Calculated properties

1. LaCd (100) deposited on BaZrO$_{3}$ (100): r²SCAN+rVV10 with HSE06 band edges (remark: this method failed a lab check: a barrier's change between two metals on one substrate) n-type Schottky barrier 0.280 eV, p-type Schottky barrier 4.40 eV
2. film of In on GaP (100): r²SCAN with HSE06 band edges (remark: this method failed a lab check: a barrier's change between two contacts on one III–V crystal; this method failed a lab check: a barrier's change between two nitrides or other such compounds on Si or Ge) n-type Schottky barrier 1.48 eV, p-type Schottky barrier 0.755 eV [observed: In on GaP: Schottky barrier for holes = 1.04 eV ((110) face, laterally homogeneous, image-force corrected, I/V)]
3. Bi$_{4}$Se$_{3}$ (0001) deposited on SrO (100): r²SCAN+rVV10 with HSE06 band edges (remark: this method failed a lab check: a barrier's change between two metals on one substrate) n-type Schottky barrier 3.48 eV, p-type Schottky barrier 1.29 eV
4. film of ReSi on SiGe (100): r²SCAN with HSE06 band edges n-type Schottky barrier 0.956 eV, p-type Schottky barrier 0.0784 eV
5. Cd (0001) deposited on CuGaTe$_{2}$ (103): r²SCAN+rVV10 with HSE06 band edges (remark: this method failed a lab check: a barrier's change between two metals on one substrate) n-type Schottky barrier 0.833 eV, p-type Schottky barrier 0.366 eV
6. Pb (100) deposited on cubic ZnS (100): r²SCAN+rVV10 with HSE06 band edges (remark: this method failed a lab check: a barrier's change between two metals on one substrate) n-type Schottky barrier 1.72 eV, p-type Schottky barrier 1.69 eV
7. interface between Au (111) and CaF$_{2}$ (111): r²SCAN+rVV10 with HSE06 band edges n-type Schottky barrier 4.62 eV
8. MgPd (110) deposited on BiOF (001): r²SCAN+rVV10 with HSE06 band edges (remark: this method failed a lab check: a barrier's change between two metals on one substrate) n-type Schottky barrier 0.206 eV, p-type Schottky barrier 4.00 eV
9. Pt$_{2}$Si (112) deposited on AlF$_{3}$ (10-14), lattice match 3: r²SCAN+rVV10 with HSE06 band edges (remark: this method failed a lab check: a barrier's change between two metals on one substrate) n-type Schottky barrier 4.12 eV, p-type Schottky barrier 6.63 eV
10. TiSi (001) deposited on Bi$_{2}$O$_{3}$ (11-1): r²SCAN+rVV10 with HSE06 band edges (remark: this method failed a lab check: a barrier's change between two metals on one substrate) n-type Schottky barrier 1.07 eV, p-type Schottky barrier 1.99 eV
11. TaN (11-20) (P-6m2) deposited on cubic ZrO$_{2}$ (110): r²SCAN+rVV10 with HSE06 band edges (remark: this method failed a lab check: a barrier's change between two metals on one substrate) n-type Schottky barrier 0.787 eV, p-type Schottky barrier 4.21 eV
12. Fm-3m Co2MnGe(110) on Fm-3m Rb2Se(110): r²SCAN+rVV10 with HSE06 band edges (remark: this method failed a lab check: a barrier's change between two metals on one substrate) n-type Schottky barrier 0.162 eV, p-type Schottky barrier 2.47 eV
13. Pm-3m RuAl(100) on P63/mmc InGaO3(11-20): r²SCAN+rVV10 with HSE06 band edges (remark: this method failed a lab check: a barrier's change between two metals on one substrate) n-type Schottky barrier 0.237 eV, p-type Schottky barrier 3.06 eV
14. MnBi (10-10) deposited on RbI (110): r²SCAN+rVV10 with HSE06 band edges (remark: this method failed a lab check: a barrier's change between two metals on one substrate) n-type Schottky barrier 1.46 eV, p-type Schottky barrier 3.15 eV
15. IrO$_{2}$ (110)/1L-PtSe$_{2}$: r²SCAN+rVV10 with HSE06 band edges (remark: this method failed a lab check: a barrier's change between two contacts, against spectra) n-type Schottky barrier 0.846 eV, p-type Schottky barrier 0.896 eV
16. In (110) deposited on Si$_{2}$CN$_{4}$ (100): r²SCAN+rVV10 with HSE06 band edges (remark: this method failed a lab check: a barrier's change between two metals on one substrate) n-type Schottky barrier 3.17 eV, p-type Schottky barrier 2.60 eV